formula	symmetry	method	remark	result
monoclinic La<sub>2</sub>Mg<sub>2</sub>Sb<sub>3</sub>	C2/m	r2SCAN+rVV10	-	46 component of the elastic stiffness tensor in Voigt notation 3.3 GPa
tetragonal SrCu<sub>2</sub>Ge<sub>2</sub>	I4/mmm	r²SCAN	-	11 component of the elastic stiffness tensor in Voigt notation 163 GPa; 12 component of the elastic stiffness tensor in Voigt notation 26.0 GPa; 13 component of the elastic stiffness tensor in Voigt notation 52.4 GPa; 33 component of the elastic stiffness tensor in Voigt notation 137 GPa; 44 component of the elastic stiffness tensor in Voigt notation 48.8 GPa; 66 component of the elastic stiffness tensor in Voigt notation 36.4 GPa
orthorhombic Ca<sub>5</sub>As<sub>2</sub>OS	Cmc2<sub>1</sub>	r²SCAN	-	11 component of the elastic stiffness tensor in Voigt notation 103 GPa; 12 component of the elastic stiffness tensor in Voigt notation 34.3 GPa; 13 component of the elastic stiffness tensor in Voigt notation 27.4 GPa; 22 component of the elastic stiffness tensor in Voigt notation 65.8 GPa; 23 component of the elastic stiffness tensor in Voigt notation 29.5 GPa; 33 component of the elastic stiffness tensor in Voigt notation 50.8 GPa
orthorhombic Ca<sub>2</sub>InN	Cmcm	r²SCAN	-	44 component of the elastic stiffness tensor in Voigt notation 46.2 GPa; 55 component of the elastic stiffness tensor in Voigt notation 30.6 GPa; 66 component of the elastic stiffness tensor in Voigt notation 23.9 GPa
orthorhombic IrPdZn<sub>6</sub>	Pmm2	r²SCAN	-	11 component of the elastic stiffness tensor in Voigt notation 253 GPa; 12 component of the elastic stiffness tensor in Voigt notation 89.7 GPa; 13 component of the elastic stiffness tensor in Voigt notation 104 GPa; 22 component of the elastic stiffness tensor in Voigt notation 249 GPa; 23 component of the elastic stiffness tensor in Voigt notation 98.3 GPa; 33 component of the elastic stiffness tensor in Voigt notation 193 GPa
C7H9NO4S	P-1	r2SCAN+rVV10	-	24 component of the elastic stiffness tensor in Voigt notation -6.4 GPa; 25 component of the elastic stiffness tensor in Voigt notation 0.5 GPa; 26 component of the elastic stiffness tensor in Voigt notation -4.6 GPa; 34 component of the elastic stiffness tensor in Voigt notation -11.6 GPa; 35 component of the elastic stiffness tensor in Voigt notation -0.9 GPa; 36 component of the elastic stiffness tensor in Voigt notation -0.2 GPa
monoclinic La<sub>3</sub>BiO<sub>3</sub>	C2/m	r²SCAN	-	11 component of the elastic stiffness tensor in Voigt notation 118 GPa; 12 component of the elastic stiffness tensor in Voigt notation 67.0 GPa; 13 component of the elastic stiffness tensor in Voigt notation 52.8 GPa; 22 component of the elastic stiffness tensor in Voigt notation 159 GPa; 23 component of the elastic stiffness tensor in Voigt notation 67.9 GPa; 33 component of the elastic stiffness tensor in Voigt notation 113 GPa
hexagonal Sc<sub>3</sub>Co<sub>2</sub>IrSn<sub>3</sub>	P-62m	r²SCAN	-	11 component of the elastic stiffness tensor in Voigt notation 196 GPa; 12 component of the elastic stiffness tensor in Voigt notation 76.7 GPa; 13 component of the elastic stiffness tensor in Voigt notation 87.2 GPa; 33 component of the elastic stiffness tensor in Voigt notation 118 GPa; 44 component of the elastic stiffness tensor in Voigt notation 73.2 GPa
orthorhombic MgZnV<sub>4</sub>O<sub>10</sub>	Amm2	r2SCAN+U	-	44 component of the elastic stiffness tensor in Voigt notation 15.4 GPa; 55 component of the elastic stiffness tensor in Voigt notation 34.9 GPa; 66 component of the elastic stiffness tensor in Voigt notation 82.2 GPa
monoclinic Ag<sub>2</sub>MgMnO<sub>4</sub>	P2/m	r2SCAN+U	-	44 component of the elastic stiffness tensor in Voigt notation 13.8 GPa; 55 component of the elastic stiffness tensor in Voigt notation 15.2 GPa; 66 component of the elastic stiffness tensor in Voigt notation 79.1 GPa; 15 component of the elastic stiffness tensor in Voigt notation 0.1 GPa; 25 component of the elastic stiffness tensor in Voigt notation -1.4 GPa; 35 component of the elastic stiffness tensor in Voigt notation -4.8 GPa
orthorhombic WIr<sub>2</sub>Zn<sub>2</sub>	Cmmm	r²SCAN	elastically unstable	11 component of the elastic stiffness tensor in Voigt notation 419 GPa; 12 component of the elastic stiffness tensor in Voigt notation 125 GPa; 13 component of the elastic stiffness tensor in Voigt notation 85.6 GPa; 22 component of the elastic stiffness tensor in Voigt notation 251 GPa; 23 component of the elastic stiffness tensor in Voigt notation 111 GPa; 33 component of the elastic stiffness tensor in Voigt notation 376 GPa
triclinic C<sub>18</sub>H<sub>16</sub>N<sub>14</sub>O<sub>2</sub>Zn	P-1	r2SCAN+rVV10	-	24 component of the elastic stiffness tensor in Voigt notation 31.0 GPa; 25 component of the elastic stiffness tensor in Voigt notation 7.4 GPa; 26 component of the elastic stiffness tensor in Voigt notation -1.5 GPa; 34 component of the elastic stiffness tensor in Voigt notation 30.4 GPa; 35 component of the elastic stiffness tensor in Voigt notation 12.1 GPa; 36 component of the elastic stiffness tensor in Voigt notation 6.6 GPa
monoclinic Ag<sub>2</sub>ZnGa<sub>6</sub>	C2/m	r²SCAN	elastically unstable	11 component of the elastic stiffness tensor in Voigt notation 141 GPa; 12 component of the elastic stiffness tensor in Voigt notation 58.5 GPa; 13 component of the elastic stiffness tensor in Voigt notation 38.2 GPa; 22 component of the elastic stiffness tensor in Voigt notation 109 GPa; 23 component of the elastic stiffness tensor in Voigt notation 60.3 GPa; 33 component of the elastic stiffness tensor in Voigt notation 50.8 GPa
monoclinic C<sub>4</sub>H<sub>8</sub>N<sub>4</sub>	P2<sub>1</sub>/c	r2SCAN+rVV10	-	11 component of the elastic stiffness tensor in Voigt notation 36.4 GPa; 12 component of the elastic stiffness tensor in Voigt notation 8.9 GPa; 13 component of the elastic stiffness tensor in Voigt notation 7.9 GPa; 22 component of the elastic stiffness tensor in Voigt notation 13.9 GPa; 23 component of the elastic stiffness tensor in Voigt notation 9.4 GPa; 33 component of the elastic stiffness tensor in Voigt notation 21.1 GPa
rhombohedral Sr<sub>2</sub>Pd<sub>3</sub>Si	R-3m	r²SCAN	-	11 component of the elastic stiffness tensor in Voigt notation 141 GPa; 12 component of the elastic stiffness tensor in Voigt notation 53.5 GPa; 13 component of the elastic stiffness tensor in Voigt notation 62.2 GPa; 33 component of the elastic stiffness tensor in Voigt notation 152 GPa; 44 component of the elastic stiffness tensor in Voigt notation 13.3 GPa; 14 component of the elastic stiffness tensor in Voigt notation -2.9 GPa
Ba3Ni2O6	I4/mmm	r2SCAN+U	-	11 component of the elastic stiffness tensor in Voigt notation 164 GPa; 12 component of the elastic stiffness tensor in Voigt notation 79.9 GPa; 13 component of the elastic stiffness tensor in Voigt notation 59.4 GPa; 33 component of the elastic stiffness tensor in Voigt notation 155 GPa; 44 component of the elastic stiffness tensor in Voigt notation 40.9 GPa; 66 component of the elastic stiffness tensor in Voigt notation 62.0 GPa